formula & space group & system & method & remark & result \\
\hline
Pd$_4$Te$_3$S$_5$ & R3 & - & PET-OMat-S (machine-learned potential) & - & shear modulus (Hill average) 18.92 GPa; Young's modulus (Hill average) 52.61 GPa; highest zone-centre vibration of the computed cell 272.5 cm⁻¹ \\
LuAu$_3$Al$_7$ & R-3c & Li-for-Au substitution, 1 of 12 replaced & DFT-r2SCAN & - & substitution energy 2.09 eV \\
nickeline (NiAs) & - & (11-20) facet, 3.6 Å thick film & DFT-PBEsol & - & work function 4.70 eV \\
HfTiO$_4$ & P2$_1$/m & N-for-O substitution (next to 1 Ti), 1 of 32 replaced & DFT-r2SCAN & doubtful: it includes the strain energy of another functional's geometry & substitution energy 5.23 eV \\
PtSeTe & P-3m1 & (10-10) facet, 17.0 Å thick film & PW91 & - & density of states within about 0.2 eV of the Fermi level 0.429 states/eV per atom \\
β-Y$_2$Si$_2$O$_7$ & - & - & DFT (LDA) & - & calculated band gap 4.77 eV \\
Ni$_3$PdSiGe$_3$ & Pm & - & PET-OMat-S (machine-learned potential) & - & volume 14.0 Å³ per atom \\
Te5Se & C2 & - & rVV10 & - & elastic Debye temperature 166.1 K \\